Calculated properties

Crystal  System  Method  Remark  Result
wurtzite ZnO doped with 8.33% Cd on the cation sites  (0001) film at +3% biaxial strain, one quasi-random Zn44Cd4O48 cell, single domain  r²SCAN+rVV10  this method missed its lab check  piezoelectric constant d33,f of a clamped film (along its normal) 12.86 pm/V
polar orthorhombic (Pca21) ZrO2 with Al on 12.5% of the cation sites and compensating vacancies on 3.12% of the O sites, with the dopants clustered on neighbouring sites  stress-free, Zr28Al4O62 cell, single domain, axis 1 the long one and 3 along the polarization as counted from fluorite  DFT-r2SCAN  not checked against measurements  piezoelectric constant d33,f of a clamped film (along c) -8.97 pm/V
Ca,Mo-codoped polar orthorhombic ZrO$_2$ (Pca2₁) with 6.25% Ca and 6.25% Mo on the cation sites  stress-free, one quasi-random Zr28Ca2Mo2O64 cell, single domain, axis 1 the long one and 3 along the polarization as counted from fluorite  DFT-HSE06  not checked against measurements  piezoelectric constant d33,f of a clamped film (along c) -6.48 pm/V
La,Mo-codoped polar orthorhombic ZrO$_2$ (Pca2₁) with 12.5% La and 6.25% Mo on the cation sites  stress-free, one quasi-random Zr26La4Mo2O64 cell, single domain, axis 1 the long one and 3 along the polarization as counted from fluorite  DFT (LDA)  not checked against measurements  piezoelectric constant d33,f of a clamped film (along c) -7.03 pm/V
polar orthorhombic (Pca21) Hf0.5Zr0.5O2 with La on 9.38% of the cation sites and V on 9.38% of the cation sites  stress-free, one quasi-random Hf13Zr13La3V3O64 cell, single domain, axis 1 the long one and 3 along the polarization as counted from fluorite  r²SCAN+rVV10  not checked against measurements; the polar phase is strongly distorted; functionals disagree widely  piezoelectric constant d33,f of a clamped film (along c) -10.62 pm/V
polar orthorhombic (Pca21) ZrO2 with Nd on 6.25% of the cation sites and compensating vacancies on 1.56% of the O sites  (001) film at 0% biaxial strain, one quasi-random Zr30Nd2O63 cell, single domain, axis 1 the long one and 3 along the polarization as counted from fluorite  DFT-r2SCAN  not checked against measurements  piezoelectric constant d33,f of a clamped film (along its normal) -4.26 pm/V
Sc,P-codoped polar orthorhombic HfO$_2$ (Pca2₁) with 6.25% Sc and 6.25% P on the cation sites  stress-free, one quasi-random Hf28Sc2P2O64 cell, single domain, axis 1 the long one and 3 along the polarization as counted from fluorite  DFT-r2SCAN  not checked against measurements  piezoelectric constant d33,f of a clamped film (along c) -3.81 pm/V
Ba,Mo-codoped polar orthorhombic ZrO$_2$ (Pca2₁) with 3.12% Ba and 3.12% Mo on the cation sites  stress-free, one quasi-random Zr30BaMoO64 cell, single domain, axis 1 the long one and 3 along the polarization as counted from fluorite  DFT (LDA)  not checked against measurements  piezoelectric constant d33,f of a clamped film (along c) -6.64 pm/V
Al,P-codoped polar orthorhombic Hf$_{0.5}$Zr$_{0.5}$O$_2$ (Pca2₁) with 3.12% Al and 3.12% P on the cation sites  stress-free, one quasi-random Hf15Zr15AlPO64 cell, single domain, axis 1 the long one and 3 along the polarization as counted from fluorite  DFT (LDA)  not checked against measurements  piezoelectric constant d33,f of a clamped film (along c) -3.63 pm/V
polar orthorhombic (Pca21) Hf0.5Zr0.5O2 with Sn on 6.25% of the cation sites  (111) film at -2% biaxial strain, one quasi-random Hf15Zr15Sn2O64 cell, single domain, axis 1 the long one and 3 along the polarization as counted from fluorite  r²SCAN+rVV10  not checked against measurements  piezoelectric constant d33,f of a clamped film (along its normal) -3.14 pm/V